Computed values

[r2SCAN meta-GGA] YLi3As2 (P-3m1): average electron effective mass = 0.33 mₑ
[DFT-LDA] Zn3MgNa2KRbP4 (Cm): average electron effective mass = 0.11 mₑ